With PBEsol, we obtain for Ca6STeSe4 in C2/m a transverse wave speed cT in a polycrystalline solid of 2.955 km s⁻¹ and a θD from elastic constants of 330.0 K.
With PBEsol, we obtain for BaSrMgP2 in Cmc21 a transverse wave speed cT in a polycrystalline solid of 2.737 km s⁻¹ and a θD from elastic constants of 298.8 K.
Calculations on PbMg4Te2SSe2 in Cm with PET-OMAD-S (machine-learned potential) yield a transverse wave speed cT in a polycrystalline solid of 2.423 km s⁻¹ and a θD from elastic constants of 280.0 K.
With MACE-MPA-0 (machine-learned potential), we obtain for NaSr2InI4Br2 in P1 a transverse wave speed cT in a polycrystalline solid of 1.130 km s⁻¹ and a θD from elastic constants of 107.5 K.